Simulation summary

DFT (r2SCAN) gives Ga5Ru2La (Immm) a lightness in the CIE L*a*b* color space of 77, a CIE a* of 1, a b* (CIELAB color) of 9 and a C* of 9.

DFT (r2SCAN) predicts that Sr2Ir3PdSi4 (P-4m2) has a lightness in the CIE L*a*b* color space of 80, a CIE a* of 6, a b* (CIELAB color) of 9 and a C* of 10.

DFT (r2SCAN) predicts that Ti3PtN (R-3c) has a lightness in the CIE L*a*b* color space of 75, a CIE a* of -1, a b* (CIELAB color) of 3 and a C* of 3.

DFT (r2SCAN) gives Cr2MnFe (Pmmm) a lightness in the CIE L*a*b* color space of 78, a CIE a* of 0.00, a b* (CIELAB color) of -3 and a C* of 3.

DFT (r2SCAN) gives Pt3Cu (R-3m) a lightness in the CIE L*a*b* color space of 88, a CIE a* of -1, a b* (CIELAB color) of 4 and a C* of 4.

DFT (r2SCAN) predicts that AlInAu2 (P21/m) has a lightness in the CIE L*a*b* color space of 88, a CIE a* of 2, a b* (CIELAB color) of -2 and a C* of 3.

DFT (r2SCAN) gives HgEr (Pm-3m) a lightness in the CIE L*a*b* color space of 76, a CIE a* of 1, a b* (CIELAB color) of -3 and a C* of 4.

DFT (r2SCAN) gives Mo2Nb6Ta (C2/m) a lightness in the CIE L*a*b* color space of 80, a CIE a* of 1, a b* (CIELAB color) of 0.00 and a C* of 1.

DFT (r2SCAN) gives Ag2Mg (Cmcm) a lightness in the CIE L*a*b* color space of 91, a CIE a* of 3, a b* (CIELAB color) of 11 and a C* of 12.

DFT (r2SCAN) gives Sn2Ni3Ba (P63/mmc) a lightness in the CIE L*a*b* color space of 71, a CIE a* of 1, a b* (CIELAB color) of 6 and a C* of 6.

DFT (r2SCAN) gives Hf5ScC6 (C2/m) a lightness in the CIE L*a*b* color space of 73, a CIE a* of 1, a b* (CIELAB color) of 8 and a C* of 8.

r2SCAN+rVV10 predicts that Bi2SnAs3 (I4/mmm) has a lightness in the CIE L*a*b* color space of 95, a CIE a* of 0.00, a b* (CIELAB color) of -1 and a C* of 1.

DFT (r2SCAN) gives Rb (I4/mmm) a lightness in the CIE L*a*b* color space of 93, a CIE a* of -1, a b* (CIELAB color) of 6 and a C* of 6.

DFT (r2SCAN) predicts that RhNiCaAs2 (I-4m2) has a lightness in the CIE L*a*b* color space of 74, a CIE a* of 0.00, a b* (CIELAB color) of 1 and a C* of 1.

DFT (r2SCAN) gives Hf2CAs (P63/mmc) a lightness in the CIE L*a*b* color space of 69, a CIE a* of 2, a b* (CIELAB color) of 2 and a C* of 3.

DFT (r2SCAN) gives PdNiSi2 (Pmc21) a lightness in the CIE L*a*b* color space of 76, a CIE a* of -1, a b* (CIELAB color) of -1 and a C* of 1.